Calculated properties

formula & symmetry & system & functional & remark & result \\
\hline
amorphous In-Ga-Zn oxide (In:Ga:Zn = 3:1:1) & - & O atom (bonded to 2 In and 1 Ga; 3.80 Å from the defect) at an O vacancy holding one H (charge -1; as H on metal; the missing O was bonded to 2 In and 1 Zn; nearest metals Ga at 1.1 Å, Zn at 1.8 Å, Zn at 2.0 Å, In at 3.3 Å and Zn at 3.4 Å) & LAK on r2SCAN geometries & such values missed their lab check; a learned potential made the glass; it may ionize in a larger cell; metals trap two of the electrons, and in HSE06 such forms are almost never as stable as charge +1 & oxygen-17 quadrupolar coupling C_Q 2.73 MHz \\
Pbcn ZrO2 (101) slab in vacuum (7 cation layers) & - & indexed on a 5.0 × 5.6 × 5.2 Å cell, bare & LDA on r2SCAN+rVV10 geometries & not checked against measurements & parent bulk phase energy with the monoclinic (P21/c) bulk set to zero 198.1 meV per cation \\
surface step cyclo[CH(SiH)CHCHCHCH]* → cyclo[CH(Si)CHCHCHCH]* + H* on the Si-terminated C54-TiSi2(111) surface & - & - & RPBE//rev-vdW-DF2 & not checked against measurements & reaction energy with each species adsorbed separately 0.31 eV \\
the aqueous cleavage of the Si-C bond of SiF-CH2 at a corner of the cage Si4(CH2)6, whose other corners bear H (a cluster model of SiC) by HF2⁻ & - & 3 further explicit waters, etchant at 1 mol/L, associative path & ωB97M-V/C-PCM//B3LYP-D4 & this method missed its lab check & free energy of the pre-reaction complex with respect to the isolated reactants at 25 °C 38.5 kJ/mol; Gibbs free energy of the first transition state (Si-F bond formation) relative to the separated reactants at 25 °C 102.2 kJ/mol; G_rel of the intermediate (adduct, 25 °C, separated reactants as reference) 97.6 kJ/mol; G_rel(TS2) at 25 °C (Si–C bond rupture and H transfer, separated reactants = 0) 164.9 kJ/mol; Gibbs free energy of the product complex relative to the separated reactants at 25 °C -21.6 kJ/mol \\
clean anatase-TiO2(101) slab & - & F atom (in F5Mo; bonded to Mo; F-Mo 1.81 Å; one of 2 alike) of reacted MoF6 (split into F5Mo (on O and Ti) and F (on Ti)), coverage 0.86 per nm² & PBEsol ΔSCF on r2SCAN+rVV10 geometries & not checked against measurements; other products may be lower; less sure, as electrons probably drifted into a level that the hole pulls down & ΔBE(F 1s) vs. F bonded to Mo in MoF6(g) -1.93 eV \\
bare Co(0001) vs. methylated amorphous SiO2 standing in for SiOCH, σ(Si-CH3) = 2.8 nm⁻², σ(OH) = 1.4 nm⁻² & - & initial uptake of bis(ethylcyclopentadienyl)ruthenium after the inhibitor butanal (100 Pa; a layer with a one-molecule gap in each cell wherever it stays), precursor at 10 Pa & transition-state theory on optB88-vdW//r2SCAN+rVV10 (no better than guessing on published processes) & r2SCAN+rVV10 missed its lab check on sticking probabilities; first steps on ideal surfaces, not a film's selectivity; one patch of a glass that a learned potential made; the limits are for a further step that takes 1 s or no time; the slab may have a lower form; this approach missed its lab check on selectivity; uptake on Co(0001) is rough; uptake on SiOCH may be too high & lower estimate of log10 of the relative uptake rate, Co(0001) vs. SiOCH, at T = 150 °C -1.6; upper bound for the uptake rate on Co(0001) relative to that on SiOCH, as log10, at 150 °C 2.1 \\
α-cristobalite SiO2 cut along the (101) plane and hydroxylated to 4.9 Q³ Si–OH groups per nm² & - & etch step (*O)Si(CH3)3 + H2O(g) → *OH + Si(CH3)3(OH)(g) (H2O breaking the last Si-O back bond), 1.63 nm² cell & r2SCAN+rVV10 & not checked against measurements & adsorption energy of the pre-reaction complex (negative if exothermic) -0.70 eV; ΔE_rxn with reactants and products at infinite separation 0.40 eV; final-state energy relative to the separated reactants (products still adsorbed) -0.53 eV; E_des of the gaseous product 0.93 eV \\
beta-RhBi2 & - & r2SCAN structure, axes a < b < c & DFT (PBEsol) & without dispersion, so weakly bound layers or chains may lie too far apart & average Fermi velocity 4.81 ×10⁵ m/s \\
monoclinic HfO2 & P21/c & As on O's site, charge 0, spin 1/2, on the O site with 3 Hf at a mean 2.08 Å, about C1 symmetry, nucleus: O with 3 Hf at 2.07 to 2.21 Å, 2.59 Å from the atom with the most spin & PBEsol on HSE06 geometries & this charge is never the stable one & ¹⁷O Fermi contact term -15.3 MHz; ¹⁷O anisotropic hfi parameter (A∥ − a)/2 -7.76 MHz; site spin magnetisation (Voronoi-cell integration) 0.052 electrons \\
the reaction Al(N(CH3)2)2* + TiCl4* → Al(N(CH3)2)2Cl* + TiCl3* on Al-terminated γ-TiAl(110) & - & - & harmonic transition-state theory on r2SCAN+rVV10//rev-vdW-DF2 & the same calculation in rev-vdW-DF2 missed its lab check on barriers; the energy of spin polarization is rev-vdW-DF2's; the program warned about an electronic state; close to its periodic image, so may depend on the cell's size; a lower minimum lies just before the saddle; the slab's lower magnetic state isn't used & log10 k_fwd (s⁻¹ per site, unit coverages) at 200 °C 7.5; log10 k_fwd (s⁻¹ per site, unit coverages) at 300 °C 8.5; log10 k_fwd (s⁻¹ per site, unit coverages) at 400 °C 9.2 \\
ruthenium & #194 & interstitial Cl (Cl_i) diffusion & RPBE on rescaled r2SCAN geometries & not checked against measurements; the small cell strains the interstitial, raising its energy; the small cell strains the saddle, raising its energy & 3D migration energy barrier E_m without zero-point correction 0.83 eV; E_m for 3D diffusion (incl. r2SCAN ZPE) 0.82 eV \\
an O vacancy near the interface of amorphous HfO2 on amorphous InGaZn4O7 & - & 2.7 Å into the amorphous InGaZn4O7 from interface 1, total charge 0, reaction: the O vacancy + H2 → 2 H on its cations & r2SCAN + transition-state theory with a kT/h prefactor & one path at one site in one model; may include a change elsewhere in the stack; a lower spin state wasn't relaxed; not checked against measurements & log10 k_r (s⁻¹, ZPE-corrected, T = 125 °C) 0.4; log10 k_r (s⁻¹, ZPE-corrected, T = 400 °C) 5.7 \\
the third transition state in the aqueous oxidation of the Si-Si bond of SiH2(OH)-SiH2PH2 (a cluster model of phosphorus-doped silicon) by H2O2 & - & 3 further explicit waters, etchant at 1 mol/L, multistep oxidation; at this point: Si-O forms, Si-Si breaks, O-O breaks and 3 H transfers & ωB97M-V/SMD//B3LYP-D4 & - & Wiberg bond index (WBI) for the Si-Si bond to the departing group 0.70; IAO partial charge of the central Si 0.98 e; charge of the departing Si atom in the intrinsic atomic orbital basis 0.33 e \\
amorphous mixed oxide of indium, gallium and zinc in the atomic proportions 1:3:6 & - & O atom (bonded to 1 Ga and 3 Zn at 1.87 to 2.25 Å), defect-free, quenched sample 3 & HSE06 on r2SCAN geometries & such values missed their lab check; a learned potential made the glass & oxygen-17 quadrupolar coupling C_Q -4.57 MHz \\
[Ta(C4H4O5)(OH)3(H2O)]⁰(aq) & - & distorted octahedral, singlet, ligand bound by 1 alcohol O and 1 carboxyl O, protonated at carboxyl O; ligand, in any protonation state: L-malate & B3LYP-D4/C-PCM with no outer waters & - & maximum harmonic frequency ω_max 3825 1/cm \\
gaseous TeH(OSiMe3) & - & name: hydrido(trimethylsiloxo)tellurium & binary-encounter-Bethe (BEB) theory on Hartree-Fock orbitals with an ωB97M-V threshold & not checked against measurements & maximum of the total ionization cross section σ_ion(E) for electron collisions 18.1 Å²; electron impact energy at maximum σ_ion 70 eV \\
short-circuited V(110)/HfO2(001)/V(110) capacitor with a polar Pca2_1 film & - & 8 cation planes thick, bcc V strained to fit the film, abrupt single-domain model, polarization counted from cubic fluorite, planes counted from the interface that the polarization points away from & r2SCAN+rVV10 & not checked against measurements & average Bader charge of the cations in cation plane 1 2.35 e; average Bader charge of the cations in cation plane 2 2.66 e; average Bader charge of the cations in cation plane 3 2.66 e; average Bader charge of the cations in cation plane 4 2.66 e; average Bader charge of the cations in cation plane 5 2.66 e; average Bader charge of the cations in cation plane 6 2.66 e \\
Si28B6P4O75 glass (a borophosphosilicate with Si, B and P in the atomic proportions 14:3:2) & - & one H2O molecule, at one cell's bottleneck, in a ring of 6 Si, 1 B, 1 P and 8 O atoms, centred 2.13 Å from the nearest atom of the undisturbed glass, closest contact H to O 1.77 Å & r2SCAN+rVV10 & the glass is a bond-switching model; a lower path may be missing & length of the activated jump 2.3 angstrom; maximum host-atom displacement between the endpoints of the migration step 0.6 angstrom; energy barrier for that single jump from its higher-energy side at coarser settings 0.07 eV; single-hop migration barrier from the deeper site (coarser settings) 0.48 eV \\
trigonal yttrium oxyfluoride & - & S_F & hybrid DFT (HSE06) & an unsure finite-size correction; the host's gap may be too narrow; not checked against measurements & trap level E_t − E_v (5+/+) 2.06 eV; trap depth E_c − E_t (5+/+) 4.57 eV \\
gaseous bis(ethylcyclopentadienyl)magnesium (Mg(EtCp)2) & - & C atom (bonded to 3 H and C; one of 2 alike), isolated molecule & RPBE ΔSCF on r2SCAN+rVV10 geometries & its lab check passed, but lacked some of these elements & vacuum-referenced C 1s core-level binding energy calibrated against one experimental peak 290.22 eV; C 1s BE shift from C with 4 bonded H neighbors in CH4 vapor -0.62 eV \\
Pt(MeCp)Me3 adsorbed on bare TiN(111), ending in Ti & - & coverage 1.08 per nm², intact & rev-vdW-DF2 & partly dissociated, with a bond stretched by over 18%; may include a change of the slab's magnetic state; at best metastable, as a reacted form is lower in r2SCAN+rVV10 & length of the shortest adsorbate-to-surface C-Ti bond 2.07 angstrom \\
gaseous CrOF3⁻ & - & triplet, anion of: trifluorooxochromium & ωB97X-D3(BJ) & - & zero-point vibrational energy (ZPVE) 0.251 eV; lowest vibrational frequency in the harmonic approximation 156 1/cm; harmonic wavenumber of the highest-frequency mode 1057 1/cm \\
clean W(110) surface & - & reaction Hf(NMe2)4 → Hf(NMe2)3* + NMe2* (Hf(NMe2)4 = tetrakis(dimethylamido)hafnium) at a full inhibitor layer of benzotriazole (bound by benzotriazole → C6H5N3*; 2.0 per nm²), 1.48 nm² cell & rev-vdW-DF2//r2SCAN+rVV10 & not checked against measurements & transition-state level, with the zero of energy at the separated reactants 0.96 eV; activation energy from the adsorbed state 1.90 eV; ΔE‡ shift of the TS level by the inhibitor (inhibited − uninhibited, best site on each) 3.96 eV; ΔE_rxn (separated reactants → adsorbed products) -1.11 eV \\
a regular Ge-Ge bond near the interface of nitrided GeO2 on Ge(001) & - & 1.1 Å into the Ge from interface 2, total charge 0, reaction: Ge-Ge + H2 → Ge-H + H-Ge & RPBE & one path at one site in one model; not checked against measurements & forward activation energy 2.43 eV; E_a,rev 1.36 eV; energy change of the reaction (products minus reactants) 1.08 eV \\